Simulation summary

Compound	Symmetry	Functional	Result
MnAsTe	#14	r²SCAN	formation energy per atom -0.30 eV/atom
SrAgRu₂O₈	#12	HSE	theoretical energy gap for one spin direction 2.23 eV